Calculated properties

G0W0@ωB97X-D3(BJ)//ωB97X-D3(BJ) gives gaseous MoF2Cl (name: chlorodifluoromolybdenum) (remark: not checked against measurements) an E<sub>B</sub> of occupied level 1 (numbered from the HOMO, degenerate levels grouped) of 9.7 eV, an E<sub>B</sub> of occupied level 2 (numbered from the HOMO, degenerate levels grouped) of 9.8 eV, an E<sub>B</sub> of occupied level 3 (numbered from the HOMO, degenerate levels grouped) of 10.1 eV, an E<sub>B</sub> of occupied level 4 (numbered from the HOMO, degenerate levels grouped) of 12.4 eV, an E<sub>B</sub> of occupied level 5 (numbered from the HOMO, degenerate levels grouped) of 12.5 eV and an E<sub>B</sub> of occupied level 6 (numbered from the HOMO, degenerate levels grouped) of 13.1 eV.

G0W0@ωB97X-D3(BJ)//ωB97X-D3(BJ) predicts that gaseous Pt(CO)2(CNMe) (name: dicarbonyl(methyl isocyanide)platinum) (remark: not checked against measurements) has an E<sub>B</sub> of occupied level 1 (numbered from the HOMO, degenerate levels grouped) of 8.3 eV, an E<sub>B</sub> of occupied level 2 (numbered from the HOMO, degenerate levels grouped) of 8.8 eV, an E<sub>B</sub> of occupied level 3 (numbered from the HOMO, degenerate levels grouped) of 9.3 eV, an E<sub>B</sub> of occupied level 4 (numbered from the HOMO, degenerate levels grouped) of 9.7 eV, an E<sub>B</sub> of occupied level 5 (numbered from the HOMO, degenerate levels grouped) of 13.2 eV and an E<sub>B</sub> of occupied level 6 (numbered from the HOMO, degenerate levels grouped) of 15.0 eV.